{"compound": "single Mn atom on freestanding 1T-PtS2 monolayer with two S vacancies at nearest sites on opposite faces", "method": "RPBE on r²SCAN+rVV10 geometries", "remark": "the same calculation in r2SCAN+rVV10 missed its lab check; the empty opening is metastable", "energy relative to the free atom (at the transition state for passing through) [eV]": -2.22, "energy relative to an adatom on the pristine sheet (at the transition state for passing through) [eV]": 0.05}
{"compound": "one Ti atom on a free-standing graphene membrane with a H-terminated nanopore made by removing one six-membered ring, with 6 rim atoms bearing one H each", "method": "r²SCAN+rVV10", "remark": "this method missed its lab check", "energy relative to the free atom (at the transition state for passing through) [eV]": -0.64, "energy relative to bulk Ti (at the transition state for passing through) [eV]": 4.24, "energy relative to an adatom on the pristine sheet (at the transition state for passing through) [eV]": 0.86}
{"compound": "single Mo atom on freestanding pristine monolayer WSe2 in the 1H phase", "method": "r²SCAN+rVV10", "remark": "this method missed its lab check", "energy relative to the free atom (at the transition state for passing through) [eV]": 0.50, "energy relative to bulk Mo (at the transition state for passing through) [eV]": 6.49}
{"compound": "single Ti atom on freestanding 1T-TiS2 monolayer with one S vacancy in the top S layer", "method": "HSE06+rVV10 on r²SCAN+rVV10 geometries", "remark": "the same calculation in r2SCAN+rVV10 missed its lab check", "energy relative to the free atom (at the transition state for passing through) [eV]": -3.46, "energy relative to an adatom on the pristine sheet (at the transition state for passing through) [eV]": 1.38}
{"compound": "S/h-BN (one atom on a free-standing monolayer with a single N vacancy)", "system": "the relaxed defect's two sides differ, and one is called the upper", "method": "r²SCAN+rVV10", "remark": "r2SCAN+rVV10 missed the one such barrier measured", "energy relative to the free atom (at the transition state for passing through) [eV]": -4.16, "energy relative to an adatom on the pristine sheet (at the transition state for passing through) [eV]": -3.42}
{"compound": "single Cu atom on freestanding pristine monolayer InSe", "method": "HSE06+rVV10 on r²SCAN+rVV10 geometries", "remark": "the same calculation in r2SCAN+rVV10 missed its lab check; may not be converged", "energy relative to the free atom (at the transition state for passing through) [eV]": -1.00}